First-principles data

[DFT (r2SCAN)] Al3Cu (Pm-3m) (remark: doubtful: it includes the strain energy of another functional's geometry): ΔE_mix vs. Fm-3m Cu and Fm-3m Al = -37.02 meV/atom